Computed values

With DFT (r2SCAN), we obtain for Si on In's site next to Zn on In's site in bixbyite In2O3 (Ia-3) (charge 0, C1 symmetry, local vibrational mode: the 3rd highest of 4 found about its light atoms) (remark: its lab check passed, but had no case like this; the structure may be metastable in r2SCAN) a harmonic wavenumber of 748 cm^-1, a harmonic LVM frequency ω with ³⁰Si instead of ²⁸Si as the defect Si atom of 740 cm^-1 and a harmonic wavenumber after ¹⁶O → ¹⁸O isotopic substitution of one oxygen atom 1.69 Å from the defect's silicon of 725 cm^-1.
Calculations on Ta-vacancy-assisted migration of Ta-site Cr in bcc Ta (path: the lowest for long-range travel) with DFT (r2SCAN) (remark: the same calculation in PBEsol missed its lab check) yield a ΔP_min, lowest principal value of the transition-state elastic dipole tensor less the orientational average of the ground-state one (P > 0 for expansion) of 4.8 eV, an intermediate principal component of the activation elastic dipole, saddle point minus orientation-averaged ground state (positive if it expands the crystal) of 6.3 eV and a highest principal value of the activation elastic dipole tensor (saddle point minus orientation-averaged ground state, positive for expansion) of 6.3 eV.